First-principles data

| compound | symmetry | case | theory | remark | result |
|---|---|---|---|---|---|
| (0001) ScInS2 surface | R-3m | top layer half a plane of In, then S, from the bulk band edges | HSE06 | - | E_vac − E_CBM 3.4 eV |
| (0001) Bi6SnSe10 surface | R-3m | top layer Se, then Bi, Se, Bi, Se, Se, Bi, Se and Sn, from the bulk band edges | HSE06 | - | E_vac − E_CBM 5.0 eV |
| orthorhombic LaGaO3 | Pnma | (001) surface, ending in 2 O over O | r2SCAN | - | vertical relaxation of surface oxygen (negative towards the centre of the slab) -0.29 angstrom |
| Ti2P | P-62m | (10-10) surface, ending in Ti over P, Ti and Ti2P | r2SCAN | - | γ_surf 1.9 J/m^2 |
| (210) MgNiO2 surface | P4/mmm | top layer MgO, then NiO, from the bulk band edges | HSE06 | - | ionization potential 5.6 eV |
| Sr2GaNbO6 | I4/m | point defect Mg(Ga) | r²SCAN with HSE06 band edges | - | unpaired electron number in the q = +1 state 0.00; unpaired electron number in the q = 0 state 1; unpaired electron number in the q = -1 state 0.00 |
| (001) V5B6 surface | Cmmm | top layer V3B2, then V2B4 | r2SCAN | - | electron work function 4.4 eV |
| chalcopyrite magnesium germanium diphosphide | - | - | r2SCAN | - | minimum germanium–phosphorus bond distance d_min 2.33 angstrom; minimum magnesium–phosphorus bond distance d_min 2.54 angstrom |
| (001) BaCF surface | C2/m | top layer F, then Ba, from the bulk band edges | r2SCAN | - | ionization potential 4.8 eV |
| YMoC2 | Pnma | Mo/Y site exchange, charge: 0 | r2SCAN | - | energy cost of swapping two nearby atoms 3.45 eV |
| (001) strontium scandate surface | Cmcm | top layer O, then Sc, from the bulk band edges | HSE06 | - | E_vac − E_CBM 2.3 eV |
| Rb2Hg3S4 | Ibam | - | r²SCAN+rVV10 | - | minimum mercury–sulfur bond distance d_min 2.36 angstrom; minimum rubidium–sulfur bond distance d_min 3.38 angstrom |
| CsNb4Br11 | Pmma | point defect V(Cs), growth conditions giving the lowest defect formation energy | r²SCAN+rVV10 with HSE06 band edges | further charges may be stable | formation energy at the VBM for charge state -1 1.17 eV |
| magnesium silicon diphosphide | Pna2_1 | point defect Li(Mg), growth conditions giving the lowest defect formation energy | r²SCAN with HSE06 band edges | further charges may be stable | formation energy at the VBM for charge state 0 1.37 eV; formation energy at the VBM for charge state -1 1.68 eV |
| NaSmSe2 | R-3m | Br on Se's site, in the growth that favours it most | r²SCAN+rVV10 with HSE06 band edges | - | energy of defect formation with the Fermi level at the gap centre -0.37 eV |
| BaAgTeF | P4/nmm | point defect V(Te) | r²SCAN+rVV10 with HSE06 band edges | - | unpaired electron number in the q = +2 state 0.00; unpaired electron number in the q = +1 state 1; unpaired electron number in the q = 0 state 0.00; unpaired electron number in the q = -1 state 1; unpaired electron number in the q = -2 state 2 |